Ca₃Cu₄Si₂ (C2/m) by PET-OMat-S (machine-learned potential) -> volume 19.6 Å³/atom
VIrGa, (10-10) film, about 12 Å thick (on the ordered crystal's own axes), with Si for the outermost Ga by PBEsol+DMFT -> largest lasting moment of a d shell in the paramagnet 1.646 μB, largest instantaneous moment of a d shell 2.429 μB
TiNi4 (I4/m), (110) surface, 11.9 Å film by DFT (LDA) -> density of states within about 0.2 eV of the Fermi level 1.173 states/eV per atom
MgCd₃Sn₂O₆ (Pm), Sb substituting for Sn (SbSn) (site 2 of 2), 1 in 8 by r²SCAN+D3(BJ) -> theoretical widest gap near the Fermi level 0.502 eV, theoretical gap between filled and empty levels 0.000 eV